HfO₂ (Pca2₁), rhenium incorporated on the hafnium sublattice by r2SCAN with HSE06 band edges (remark: spin-orbit coupling matters here, and is left out; less sure for a partly filled d or f shell; the host's gap may be too narrow) -> transition level ε(3+/2+) measured from the VBM 1.54 eV, transition level ε(3+/2+) measured down from the CBM 4.55 eV, transition level ε(2+/1+) measured from the VBM 1.81 eV, transition level ε(2+/1+) measured down from the CBM 4.27 eV, transition level ε(1+/0) measured from the VBM 3.00 eV, donor ionization energy (1+/0) 3.08 eV
C_N substitutional defect in freestanding single-layer β-ZrNCl by rev-vdW-DF2 (remark: one charge is never the lowest in HSE06 (negative U); such values missed their lab check) -> transition level ε(1+/0) measured from the VBM 0.88 eV, donor ionization energy (1+/0) 1.03 eV, ε(+1/0) − E_vac -6.00 eV, acceptor ionization energy (0/1−) 0.75 eV, transition level ε(0/1−) measured down from the CBM 1.16 eV, ε(0/-1) − E_vac -6.13 eV
Cr interstitial inside the layer of free-standing monolayer 2H-MoTe₂ by HSE06 (remark: such values missed their lab check) -> transition level ε(2+/1+) measured from the VBM -0.48 eV, transition level ε(2+/1+) measured down from the CBM 2.05 eV, ε(+2/+1) − E_vac -5.69 eV, transition level ε(1+/0) measured from the VBM 0.42 eV, donor ionization energy (1+/0) 1.15 eV, ε(+1/0) − E_vac -4.80 eV
K adatom on free-standing monolayer 2H-WSe₂ by dielectric-dependent range-separated hybrid r2SCAN (remark: a shallow level, mostly set by the cell's size; depends on the cell's size; such values missed their lab check) -> transition level ε(1+/0) measured from the VBM 1.89 eV, donor ionization energy (1+/0) 0.69 eV, ε(+1/0) − E_vac -3.88 eV
zincblende Ge₀.₅Si₀.₅, scandium incorporated on the germanium sublattice by DD-RSH-CAM (remark: less sure for a partly filled d or f shell; this method missed its lab check) -> acceptor ionization energy (0/1−) 0.21 eV, transition level ε(0/1−) measured down from the CBM 0.80 eV
rhombohedral LiNbO₃ (R3c), tungsten interstitial by HSE06 (remark: a lower state may be missing; spin-orbit coupling matters here, and is left out; less sure for a partly filled d or f shell; an unsure finite-size correction; the host's gap is unsure; the guest may have taken a host atom's site; this method missed its lab check) -> transition level ε(6+/5+) measured from the VBM 3.30 eV, transition level ε(6+/5+) measured down from the CBM 1.93 eV
2H-MoS₂, titanium interstitial by DD-RSH-CAM (remark: a lower state may be missing; a less sure level; less sure for a partly filled d or f shell; a charge may not be stable; this method missed its lab check) -> transition level ε(3+/2+) measured from the VBM 0.06 eV, transition level ε(3+/2+) measured down from the CBM 1.40 eV
interstitially incorporated Zn in amorphous MgAl₂O₄, averaged over the lowest-energy site in each cell by DD-PBE0 on r2SCAN geometries (remark: not checked against measurements; a learned potential made the glass) -> transition level ε(2+/0) measured from the VBM 4.88 eV